Ti2Se [C2/m], (100) surface, 13.7 Å film by LDA => density of states within about 0.2 eV of the Fermi energy 1.107 states/eV per atom
MgSnP, (100) slab, thickness: approx. 9 Å, indexing: ordered cell, substitution: Ca for outermost Mg by GGA-PBEsol => workfunction 2.79 eV
RbInPo (0 0 1) [Cmcm, No. 63], d_slab = 11.0 Å by HSE (remark: doubtful: it includes the strain energy of another functional's geometry) => γ_surf 0.27 J m⁻²
ZrTaNb₂ [P4/mmm, No. 123], neutral Zr on the Ta site, 32-atom supercell, referenced to the pure elements by r2SCAN+D3(BJ) => defect formation energy 0.32 eV
PtIn₂ [Fm3̄m, No. 225] by GGA-PBEsol => ΔE_f -0.48 eV/atom
Zr₃Fe [P4/mmm, No. 123], substitutional Zn on the Fe site, 1-in-8 replacement by r²SCAN (remark: doubtful) => net magnetic moment of the simulation cell (spin only) 6.937 μ_B
Ba₃Mn₂WO₉ [P3̄m1, No. 164], neutral missing Mn atom, 30-atom supercell, referenced to the pure elements by r²SCAN (remark: doubtful) => defect formation energy 4.82 eV
Zn₃Al₅ [R3̄m, No. 166] by GGA-PBEsol => compression modulus 84 GPa